With HSE06, we obtain for the (011) surface of PbZrO3 [Pbam] (ending in O over O and O, from the bulk band edges) an EA of 2.73 eV.

With r2SCAN, we obtain for a (001)-oriented Fe2LaSi2 surface [No. 139] (half a layer of La termination above Si) an E_surf of 1.42 J m⁻².

With r2SCAN with HSE06 band edges, we obtain for O vacancy in Mg4Sb2O9 [P-3c1] (site 6f at 0.29 0 0.25) a ZPL (h⁺ capture at q = +1) of 2.76 eV, a dFC (hole capture, initial charge state +1) of 1.38 eV, a mean phonon energy of the q → q + 1 hole-capture transition with q = +1 of 54 meV, a lower limit on the Huang–Rhys factor for hole capture by a center of charge +1 of 25.5, a classical barrier ΔEb for non-radiative hole capture in the +1 charge state of 0.34 eV and an emission peak energy for radiative hole capture in charge state +1 of 1.37 eV.

Calculations on Cl6Li2U [No. 163] with HSE06 yield a calculated monolayer band gap of 3.23 eV.